DFT results

compound, symmetry, case, method, remark, result
amorphous SiO2 surface model (OH coverage = 4.1 nm⁻²), -, "band of the Si-O stretch of OH bonded to Si (mixed with the motion of the slab's own bonds; the lower in wavenumber of 2 such; one mode per cell) at the reacting site before the step O-SiHCl2* + H2O → O-SiHCl(OH)* + HCl (earlier: SiHCl3 binds at O-H and loses Cl as HCl), 1.5 nm² cell", PBEsol, "such values missed their lab check in r2SCAN+rVV10; one small patch, and a learned potential made the glass", ν̃_harm 919 1/cm
(0001)-oriented α-Al2O3 with a hydroxylated surface (15.3 bridging OH sites/nm²), -, "band of the bend of OH bonded to two Al and Hf (the lower in wavenumber of 2 such; one mode per cell) at the reacting site after the step O-H* + HfI4 → O-HfI3* + HI, 1.4 nm² cell", r2SCAN+rVV10, such values missed their lab check in r2SCAN+rVV10; the product may have lower forms, ν̃_harm 1083 1/cm; vibrational wavenumber in the harmonic approximation with hydrogen exchanged for deuterium 807 1/cm
gaseous TeOCl, -, name: chlorooxotellurium, ωB97X-D3(BJ), -, harmonic wave number ν̃ of vibration 1 of 3 in order of increasing energy 203 1/cm; harmonic wave number ν̃ of vibration 2 of 3 in order of increasing energy 385 1/cm; harmonic wave number ν̃ of vibration 3 of 3 in order of increasing energy 881 1/cm
H-covered Si(001)-2×1, -, "band of the twist of BH2 bonded to Ge and Si (mixed with the Ge-B stretch of BH2 bonded to Ge and Si; the higher in wavenumber of 2 such; one mode per cell) at the reacting site after the step BH3(g) + H* → BH2* + H2(g) (at a surface Ge atom next to Si), 2.4 nm² cell", r2SCAN+rVV10, the product may have lower forms, ν̃_harm 632 1/cm
beta-Si3N4, P63/m, "C on Si's site next to O on N's site, charge +1, Cs symmetry, local vibrational mode: the highest of 3, mainly a stretch of N-C", r²SCAN, -, ν_harm 1286 1/cm; harmonic frequency with ¹³C substituted for ¹²C at the defect C atom 1255 1/cm; ν̃_harm (¹⁴N → ¹⁵N at an N 1.38 Å from the defect C) 1277 1/cm
2H-molybdenum(IV) sulfide, "P63/mmc, no. 194", "H_i-H_i associate, 2H polytype, at the measured lattice, charge 0, Ci symmetry, local vibrational mode: the highest of 4, mainly a stretch of H-H", r²SCAN, -, ν_harm 4102 1/cm; wavenumber ν̃ in the harmonic approximation for ²H on both H sites of the defect 2902 1/cm
"Ge(100)-(2×1), with one H on each dimer atom", -, "band of the antisymmetric Hf-N stretch of N bonded to two C and Hf (mixed with the rock of CH3 bonded to N; 2 modes per cell) at the reacting site after the step Ge-H* + Hf(NMe2)4 → Ge-Hf(NMe2)3* + HNMe2, 1.3 nm² cell", PBEsol, the product may have lower forms, harmonic freq. (intensity-weighted avg.) 531 1/cm
4H-silicon carbide, "P63mc, no. 186", "F_C center, 4H polytype, charge 0, Cs symmetry, local vibrational mode: the only one, mainly a stretch of Si-F, in a phonon gap", HSE06 at r2SCAN's lattice, "its lab check passed, but had no case like this", ν_harm 682 1/cm
gaseous CCl2Br⁺, -, "singlet, cation of: bromodichloromethyl radical", ωB97X-D3(BJ), -, harmonic wave number ν̃ of vibration 1 of 6 in order of increasing energy 256 1/cm; harmonic wave number ν̃ of vibration 2 of 6 in order of increasing energy 274 1/cm; harmonic wave number ν̃ of vibration 3 of 6 in order of increasing energy 493 1/cm; harmonic wave number ν̃ of vibration 4 of 6 in order of increasing energy 505 1/cm; harmonic wave number ν̃ of vibration 5 of 6 in order of increasing energy 1012 1/cm; harmonic wave number ν̃ of vibration 6 of 6 in order of increasing energy 1079 1/cm
gaseous InHFCl, -, name: chlorofluorohydridoindium, ωB97X-D3(BJ), -, harmonic wave number ν̃ of vibration 1 of 6 in order of increasing energy 133 1/cm; harmonic wave number ν̃ of vibration 2 of 6 in order of increasing energy 381 1/cm; harmonic wave number ν̃ of vibration 3 of 6 in order of increasing energy 403 1/cm; harmonic wave number ν̃ of vibration 4 of 6 in order of increasing energy 456 1/cm; harmonic wave number ν̃ of vibration 5 of 6 in order of increasing energy 609 1/cm; harmonic wave number ν̃ of vibration 6 of 6 in order of increasing energy 1965 1/cm
"hydroxylated wurtzite ZnO(0001), with 5.6 bridging OH per nm²", -, "band of the O-H stretch of OH bonded to three Zn (2 modes per cell) at the reacting site before the step O-H* + SiMe3(NMe2) → O-SiMe3* + HNMe2, 1.1 nm² cell", rev-vdW-DF2, such values missed their lab check in r2SCAN+rVV10; the slab has an unscreened polarization field, harmonic freq. (intensity-weighted avg.) 3667 1/cm
Cu2O (dicopper oxide), "Pn-3m, no. 224", "Na_Cu-H_i associate, charge 0, C1 but nearly Cs symmetry, local vibrational mode: the highest of 3", HSE06 at r2SCAN's lattice, -, ν_harm 1098 1/cm
alpha-gallium(III) nitride, -, "Al_Ga-F_i associate, charge +1, Cs symmetry, local vibrational mode: the 2nd highest of 7", RPBE at r2SCAN's lattice, may lie within the host's longitudinal optical band, ν_harm 767 1/cm
gaseous ScF2, -, name: scandium difluoride, ωB97X-D3(BJ), -, harmonic wave number ν̃ of vibration 1 of 3 in order of increasing energy 137 1/cm; harmonic wave number ν̃ of vibration 2 of 3 in order of increasing energy 639 1/cm; harmonic wave number ν̃ of vibration 3 of 3 in order of increasing energy 705 1/cm
gaseous NH2I⁺, -, "doublet, cation of: iodoamine", ωB97X-D3(BJ), -, harmonic wave number ν̃ of vibration 1 of 6 in order of increasing energy 464 1/cm; harmonic wave number ν̃ of vibration 2 of 6 in order of increasing energy 757 1/cm; harmonic wave number ν̃ of vibration 3 of 6 in order of increasing energy 936 1/cm; harmonic wave number ν̃ of vibration 4 of 6 in order of increasing energy 1569 1/cm; harmonic wave number ν̃ of vibration 5 of 6 in order of increasing energy 3514 1/cm; harmonic wave number ν̃ of vibration 6 of 6 in order of increasing energy 3648 1/cm
gaseous MnBr3, -, name: manganese tribromide, ωB97X-D3(BJ), -, harmonic wave number ν̃ of vibration 1 of 6 in order of increasing energy 33 1/cm; harmonic wave number ν̃ of vibration 2 of 6 in order of increasing energy 70 1/cm; harmonic wave number ν̃ of vibration 3 of 6 in order of increasing energy 88 1/cm; harmonic wave number ν̃ of vibration 4 of 6 in order of increasing energy 214 1/cm; harmonic wave number ν̃ of vibration 5 of 6 in order of increasing energy 336 1/cm; harmonic wave number ν̃ of vibration 6 of 6 in order of increasing energy 406 1/cm